Computed values

According to RPBE, tetragonal Tl<sub>2</sub>TbCa(100) surface (P4/mmm) (remark: on the TbTl side of (100), next to Tb and Tl) has a dissociative adsorption barrier of gas-phase N<sub>2</sub> (RPBE) of 0.32 eV. At the RPBE level, orthorhombic InNi<sub>2</sub>Y<sub>2</sub>(010) surface (Cmmm) (remark: on the Y side of (010), next to Ni and Y) shows a dissociative adsorption barrier of gas-phase N<sub>2</sub> (RPBE) of 0.46 eV, a RPBE activation energy for N<sub>2</sub>* dissociation of 1.25 eV, a RPBE energy of the N<sub>2</sub> dissociation transition state relative to the gas-phase molecule and clean surface of 0.46 eV and an E<sub>ads</sub>(dissociated N<sub>2</sub>, adjacent fragments, RPBE) of -1.46 eV.